Computed values

At the r²SCAN+SOC level, a neutral Sr-on-Rh antisite (Sr_Rh) (site 3 of 3) in Sr2YRh4Sb3 in P-4m2 (30-atom supercell, elemental reference states) (remark: doubtful: it includes the strain energy of another functional's geometry) shows a formation energy of 2.94 eV.